DFT results

[HSE06] near-interface Si dangling bond backed by three C, SiO2 on the polar faces of 4H-SiC, model 3, 0.6 Å into the 4H-SiC from interface 1, the Si face, (0001), of 4H-SiC against SiO2, total charge 0, reaction: Si• + HF → Si-F + H (remark: one path at one site in one model; not checked against measurements): reaction energy from isolated reactants to isolated products = -0.52 eV